Q: What does PW91 give for N<sub>O</sub> (site 3 of 3) in silicon dioxide [Ima2, #46] (12.5% N doping)?
A: The net spin moment of the cell is 1 μB and the largest spin moment on one atom is 0.706 μB.

Task: estimate the r2SCAN result for a neutral N vacancy (next to 2 Ge and 1 Hf) in HfGe5N8 [I-4] (28-atom cell).
Answer: net spin moment of the cell 1 μB and largest spin moment on one atom 0.135 μB

Q: What does HSE06 give for V<sub>Zr</sub><sup>0</sup> in a sheet of zirconium(IV) sulfide (calculated in a cell of 36 atoms)?
A: The net spin moment of the cell is 3.998 μB and the largest spin moment on one atom is 0.350 μB.

Q: What does PBE give for Sr<sub>Zr</sub><sup>0</sup> in SnZrSr<sub>2</sub>O<sub>6</sub> [I4/m, #87] (calculated in a cell of 40 atoms)?
A: The net spin moment of the cell is 2.001 μB and the largest spin moment on one atom is 0.217 μB.